DFT results

crystal  space group  system  method  remark  result
rhombohedral CaS$_{2}$C$_{2}$O$_{6}$F$_{6}$  R$\bar{3}$  sheet, 1-layer slab  mBEEF  -  calculated smallest direct gap 7.340 eV
orthorhombic ordered Cd$_{0.375}$Zn$_{0.625}$Se  Pmm2  neutral Zn monovacancy (site 5 of 5), 32 atoms per supercell  PBE0  doubtful: the moment doesn't fit the electron count, so bands are partly filled on this k-mesh  calculated widest gap near the Fermi level 1.152 eV; calculated gap between filled and empty levels 0.000 eV; net spin moment of the cell 1 μB; largest spin moment on one atom 0.230 μB
PbC2N2S2  C2/c  neutral N interstitial, 28-atom cell  HISS  -  calculated widest gap near the Fermi level 2.180 eV; calculated gap between filled and empty levels 2.180 eV; net spin moment of the cell 1 μB; largest spin moment on one atom 0.229 μB
monoclinic CuAg$_{2}$Ni$_{3}$O$_{6}$  C2/m  -  r²SCAN  -  formation energy -0.87 eV/atom
trigonal HfZrBiSb  P$\bar{3}$m1  -  PET-OMAD-S (machine-learned potential)  -  volume 24.7 Å³/atom
monoclinic Sc$_{5}$Cu$_{2}$  C2/c  neutral native Cu interstitial, 28 atoms per supercell  HSE  -  density of states within about 0.4 eV of the Fermi level 0.618 states/eV per atom
hexagonal CoIn  P6/mmm  (10$\bar{1}$1) facet, 10.4 Å thick  GGA-PBEsol  -  density of states within about 0.2 eV of the Fermi level 1.150 states/eV per atom; spin polarisation near the Fermi level -51.54 %; largest spin moment on one atom 1.304 μB
tetragonal Ta$_{3}$Mn  P4/mmm  (110) facet, 4.4 Å thick  r²SCAN  -  density of states within about 0.2 eV of the Fermi level 0.984 states/eV per atom